Simulation summary

When Ti2Mo3N6(10-12) [P6_3/mcm] is calculated with r2SCAN, the electron work function is 4.0 eV.

We ran r2SCAN on MnNi2Pt3(130) [Cmmm] and found that its surface energy is 2.3 J m-2.

When La5Zn3P3O5Br2 [P4/nmm] is calculated with r2SCAN+rVV10, the bulk elastic modulus is 63 GPa.

We ran r2SCAN+rVV10 on InSb2Se3S3 [P2/m] and found that its bulk elastic modulus is 32 GPa.

When a He_i center in TiRhAl5 [P4/mmm] is calculated with r2SCAN, the change in the cell's net magnetic moment due to a single helium interstitial is 0.00 μB.

We ran r2SCAN on Li2Zn5TiS8 [P-4] and found that its net magnetization is 0.0 μ_B/atom.

We ran the study of doping limits (r2SCAN+rVV10, against HSE06's band edges) on delafossite copper gallium oxide and found that its Fermi-level limit for hole doping, measured upward from the top of the valence band is -0.72 eV and its CBM energy minus n-type Fermi-level pinning energy is 0.72 eV.

When Bi12Se19 [R-3m] is calculated with r2SCAN+rVV10, the density is 7.39 g cm⁻³, the energy above the convex hull of competing phases is 46 meV per atom, the cohesive energy E_c is 3.02 eV per atom and the DOS at the Fermi level is 0.27 per eV per atom.

We ran the study of a defect (r2SCAN+rVV10, against HSE06's band edges) on a H_i center in HgMoTe2 [P6_3/mmc] and found that its ΔH_f of the defect at E_F = E_VBM + E_g/2 in its most favorable growth limit is 1.05 eV.

When ordered Sc0.25Al0.75N [Pm-3m] is calculated with HSE06, the calculated bandgap energy is 3.4 eV.

When Li7CuCo8C32O32 [P-43m] is calculated with r2SCAN, the enthalpy of formation is -0.8 eV per atom.

We ran RPBE on Co2Ni9(010) [Cmcm] and found that its E_ads(H) from RPBE is -0.39 eV, its RPBE adsorption energy of OH is -0.18 eV and its RPBE adsorption energy of H relative to that of OH is -0.21 eV.

When LiMgCd2BeInS6 [P2/m] is calculated with HSE06, the calculated min. direct gap is 2.89 eV and the calculated electronic band gap E_g with SOC included is 2.86 eV.

We ran r2SCAN on CoIn2Sn [P4_2/mnm] and found that its bulk elastic modulus is 65 GPa.

We ran r2SCAN+rVV10 on KNa2BiTe3(100) [P2_13] and found that its surface energy is 0.3 J m-2.

When hexagonal lanthanum oxysulfide [P-3m1] is calculated with r2SCAN+rVV10, the bulk elastic modulus is 108 GPa.